{"compound": "the gas-phase dissociative ionization e⁻ + SiCpF2 → SiCpF⁺ + F + 2 e⁻", "method": "B2GP-PLYP-D3(BJ)//ωB97X-D3(BJ)", "remark": "not checked against measurements", "thermochemical threshold energy at 0 K [eV]": 12.62}
{"compound": "gas-phase dissociative ionization e⁻ + CrO2HEt → CrO2H + C2H5⁺ + 2 e⁻", "method": "PBE0-D3(BJ)//ωB97X-D3(BJ)", "remark": "not checked against measurements; the double hybrid and the other functionals disagree", "thermochemical threshold energy at 0 K [eV]": 10.42}
{"compound": "CF₃⁻ formation from GeH₂(CF₃) by gas-phase DEA with loss of neutral GeH₂", "method": "PBE0-D3(BJ)//ωB97X-D3(BJ)", "remark": "not checked against measurements", "thermochemical threshold energy at 0 K [eV]": 0.57}
{"compound": "gas-phase dissociative electron attachment e⁻ + PH2(tBu) → PH2⁻ + tBu", "method": "B2GP-PLYP-D3(BJ)//ωB97X-D3(BJ)", "remark": "not checked against measurements", "thermochemical threshold energy at 0 K [eV]": 1.60}
{"compound": "the gas-phase dissociative electron attachment e⁻ + SiH3(OCH2CF3) → SiH3 + OCH2CF3⁻", "method": "B2GP-PLYP-D3(BJ)//ωB97X-D3(BJ)", "remark": "not checked against measurements", "thermochemical threshold energy at 0 K [eV]": 2.28}
{"compound": "gas-phase dissociative ionization e⁻ + Se(iPr)Cl → SeCl⁺ + iPr + 2 e⁻", "method": "ωB97M-V//ωB97X-D3(BJ)", "remark": "not checked against measurements", "thermochemical threshold energy at 0 K [eV]": 11.85}
{"compound": "the gas-phase dissociative ionization e⁻ + BMe3(PH3) → BMe2(PH3)⁺ + CH3 + 2 e⁻", "method": "CCSD(T)//ωB97X-D3(BJ)", "remark": "not checked against measurements", "thermochemical threshold energy at 0 K [eV]": 9.11}
{"compound": "ionizing electron–Ge(GeH₃)Cl₃ collision in the gas phase that yields the GeCl₃ cation, a neutral GeH₃ fragment and 2 free electrons", "method": "ωB97M-V//ωB97X-D3(BJ)", "remark": "not checked against measurements", "thermochemical threshold energy at 0 K [eV]": 11.31}
{"compound": "the gas-phase dissociative ionization e⁻ + GeFCl3 → GeFCl2 + Cl⁺ + 2 e⁻", "method": "B2GP-PLYP-D3(BJ)//ωB97X-D3(BJ)", "remark": "not checked against measurements", "thermochemical threshold energy at 0 K [eV]": 16.72}
{"compound": "dipolar dissociation (DD) channel e⁻ + CFCl₂I → Cl⁻ + [CFClI]⁺ + e⁻ (gas phase)", "method": "PBE0-D3(BJ)//ωB97X-D3(BJ)", "remark": "not checked against measurements", "thermochemical threshold energy at 0 K [eV]": 7.47}
{"compound": "dissociative electron attachment to gas-phase TaHCl yielding TaCl⁻ + H", "method": "PBE0-D3(BJ)//ωB97X-D3(BJ)", "remark": "not checked against measurements; includes a large, rough spin-orbit shift; a ground state's spin is unsure", "thermochemical threshold energy at 0 K [eV]": 1.79}
{"compound": "Br atom loss on electron ionization of gaseous TeO₂Br₂ leaving a rearranged TeO₂Br⁺ cation and 2 free electrons", "method": "PBE0-D3(BJ)//ωB97X-D3(BJ)", "remark": "not checked against measurements", "thermochemical threshold energy at 0 K [eV]": 11.16}